| Compound | Symmetry | Case | Functional | Remark | Result | measured |
|---|---|---|---|---|---|---|
| Ta2CoAl | Pmmm | - | PBE | - | volume 15.4 Å³ per atom | - |
| In2PAs | P-4m2 | - | PBE | - | bulk modulus 54 GPa | - |
| Cs2KCrF7 | P4/mbm | - | r²SCAN | - | largest spin moment on one atom 1.950 μB | - |
| ZrTiSi4 | F222 | -0.8% biaxial strain in the (010) plane | PBEsol | - | volume 14.9 Å³ per atom | - |
| beta-pyrochlore CsOs2O6 | - | - | PBEsol | - | density of states within about 0.4 eV of the Fermi level 0.593 states/eV per atom | - |
| GeO2 | P6_3/mmc | - | HSE06 | - | computed band gap 4.55 eV | GeO2 (rutile, P42/mnm): band gap 4.68 eV |
| Na6Te2O8FCl | Fm-3m | - | SevenNet-l3i5 (machine-learned potential) | - | lowest optical phonon at the zone centre (negative if imaginary) 54.36 cm⁻¹ | - |
| TiO2-II | Pbcn | -1.5% (100) biaxial strain | PBE | - | hole mass (harmonic mean over directions) 2.028 m_e; energy relative to the unstrained cell 4.581 meV/atom; mean in-plane stress, positive in tension -4.426 GPa | unstrained TiO2 (anatase, I41/amd): hole mass 0.8 m_e (298 K) |
| Pb3Se2Te | C2/c | -0.8% (100) biaxial strain | PBE | - | volume 31.6 Å³ per atom | - |
| InN | - | -1.5% (10-10) biaxial strain | GFN1-xTB (tight binding) | - | energy relative to the unstrained cell 3.138 meV/atom; mean in-plane stress, positive in tension -1.951 GPa | - |
| SrTiO3 | Imma | - | rev-vdW-DF2 | doubtful | hole mass (harmonic mean over directions) 1.432 m_e | - |
| tetragonal MgH2 | - | at 4 GPa | PBE | - | electron effective mass 0.50 electron masses | - |